Calculated properties

an N vacancy near the interface of Si3N4 on GaN(1-100) (5.2 Å into the amorphous Si3N4 from interface 2, at a site bonded to 3 Si) was studied in HSE (remark: one site in one model), where its integrated spin density in charge state 0 equals 1 μ_B, its d(Si–Si), shortest across the vacancy in the 0 charge state equals 2.30 Å and its Hirshfeld spin population of the most spin-polarized atom, Si, charge state 0 equals 0.52 μ_B.

the reaction AlI3* + NiCl2* → AlClI3* + NiCl* on Al-terminated Ni2Al3(10-11) was studied in RPBE//rev-vdW-DF2 (remark: this method puts whole depositions too far uphill; an adsorbate has partly split), where its ΔE_r (each adsorbed species calculated separately) equals 0.55 eV.

Within LAK on r2SCAN geometries, an H atom (neighbours Zn at 1.67 Å (which has 3 O), In at 1.91 Å (4 O); nearest O at 2.94 and 2.95 Å) at an O vacancy holding one H (charge +1; as H on metal; the missing O was bonded to 1 In and 2 Zn; nearest metals Zn at 1.8 Å, In at 2.0 Å, Zn at 2.6 Å, Zn at 3.4 Å and Zn at 3.4 Å) in amorphous mixed oxide of indium, gallium and zinc in the atomic proportions 2:1:3 (remark: such values missed their lab check, which had only other elements; a learned potential made the glass) is found to have a C_Q (e²qQ/h) of ²H of 0.055 MHz and an EFG asymmetry parameter η of 0.52.

Within RPBE//r2SCAN+rVV10, the etch reaction SnF4(s) + 2 CH3COOH(g) → SnF2(CH3COO)2(g) + 2 HF(g) of SnF₄ (bulk) (I4/mmm) (remark: only r2SCAN+rVV10 has a lab check's verdict) is found to have a ΔE_overall per atom removed of 0.04 eV.